Calculated properties

Sr2RhIrGa4 (Amm2)
functional: r2SCAN
states at the Fermi level per eV per atom of its element (Sr 4d): 0.35
states at the Fermi level per eV per atom of its element (Rh 4d): 0.47
states at the Fermi level per eV per atom of its element (Ir 5d): 0.52
states at the Fermi level per eV per atom of its element (Ga 4s): 0.052
states at the Fermi level per eV per atom of its element (Ga 4p): 0.41

PbInSbBr6 (P-31c)
functional: r2SCAN+rVV10
mean Bader charge (Pb): 1.21 e
mean Bader charge (In): 0.79 e
mean Bader charge (Sb): 1.42 e
mean Bader charge (Br): -0.57 e